DFT results

Formula, Symmetry, Case, Theory, Remark, Result
indium monophosphide, -, "neutral P vacancy defect, P-rich limit, 32-atom supercell", PBE, -, E_form 2.7 eV
zinc-blende SnC, F-43m, "B substituting for Sn, 25% B", PBE, doubtful, net spin magnetic moment per cell 0.117 μB; max. atomic spin moment ms 0.010 μB
Cu4NH, P-42m, "neutral Li interstitial defect, +1.2% biaxial (001) strain, 24-atom supercell, elemental reference states", SevenNet-l3i5 (machine-learned potential), -, E_form -1.1 eV
V2NbC3, P-3m1, -, rev-vdW-DF2, -, density of states within about 0.4 eV of the Fermi energy 0.525 states/eV per atom